With r2SCAN meta-GGA, we obtain for D022-Ga3Ti a mass per unit volume of 6.91 g cm⁻³, an energy above the lowest-energy combination of other phases of -35 meV atom⁻¹, a cohesive energy (E_coh) of 3.70 eV atom⁻¹ and a DOS(EF) of 0.33 per eV per atom.